First-principles data

We ran r2SCAN on Pd3Fe7 in P3m1 (with the lattice vectors of Fe7Co3) and found that its magnetic moment is 2.02 μ_B/atom.
When V2CrCN2 in I4/mmm is calculated with optB88-vdW (remark: not the ground state), the magnetic moment is 0.20 μ_B/atom.
We ran PBEsol on MnLi2Cl4 in I-4 (magnetic ordering: UUD) and found that its magnetic moment is 0.24 μ_B/atom.
When Co4FeZr in F-43m ((001) biaxial strain, ε = -3.6%) is calculated with LDA, the magnetic moment is 1.11 μ_B/atom.
When defect chalcopyrite Ga2CoS4 (magnetic ordering: UUD) is calculated with PBEsol+SOC, the magnetic moment is 0.14 μ_B/atom.
We ran r2SCAN+D3(BJ) on C4H12I2CuN20 in P4nc and found that its magnetic moment is 0.03 μ_B/atom.
When bcc Fe in Im-3m is calculated with LDA, the magnetic moment is 2.02 μ_B/atom. In experiments on Fe (Im-3m), the saturation moment per atom is 2.22 μB (ground state).
We ran AM05 on AgPdTi2 in Fm-3m and found that its magnetic moment is 0.00 μ_B/atom.
When Ti3VSe8 in P-3m1 is calculated with r2SCAN+rVV10, the magnetic moment is 0.09 μ_B/atom.
When Al2Co4FeMo in R-3m is calculated with PBEsol, the magnetic moment is 0.96 μ_B/atom.
We ran HSE06 on Pt3Fe5 in I4/mmm and found that its magnetic moment is 2.15 μ_B/atom.
We ran PBEsol on Au3Li2Gd in P4/mmm and found that its magnetic moment is 1.19 μ_B/atom.
We ran HSE12s on GaRu2Mn in R-3m ((10-10) biaxial strain, ε = +0.75%) and found that its magnetic moment is 0.00 μ_B/atom.
When MnMgSi in P4/nmm (under uniaxial strain of +2.4% in the [001] direction, other dimensions fixed) is calculated with MVS, the magnetic moment is 0.94 μ_B/atom.
We ran HSE06 on Co4Fe4SiGe3 in Pm and found that its magnetic moment is 1.31 μ_B/atom.
When SnRh2Np2 in P4/mbm (under uniaxial strain of +3% in the [001] direction, other dimensions fixed) is calculated with r2SCAN, the magnetic moment is 1.46 μ_B/atom.
We ran PBEsol+SOC on Co3Ir4V in I4/mmm and found that its magnetic moment is 0.36 μ_B/atom.
We ran rMGGAC on FeCo3N in Pm-3m (+1.2% uniaxial strain along [110]) and found that its magnetic moment is 1.62 μ_B/atom.
We ran r2SCAN on Co2Au3In2Bi in Pmm2 (at 4 GPa) and found that its magnetic moment is 0.42 μ_B/atom.
When Cr2CoSe4 in C2/m ((001) biaxial strain, ε = +1.5%) is calculated with vdW-DF-C09, the magnetic moment is 1.00 μ_B/atom.
When Nb2CoLaO7Br in P4/mmm is calculated with v2-sregTM, the magnetic moment is 0.25 μ_B/atom.
When Co2PdPtMn8 in C2/m (on the lattice of Co2PdPtNi8) is calculated with r2SCAN, the magnetic moment is 2.30 μ_B/atom.
When CuNa2F4 in P21/c ((010) biaxial strain, ε = +2.4%) is calculated with rSCAN, the magnetic moment is 0.14 μ_B/atom.
We ran HSE06 on RhNiCs2S4 in P2/c (uniaxial strain ε = -2% along [010]) and found that its magnetic moment is 0.12 μ_B/atom.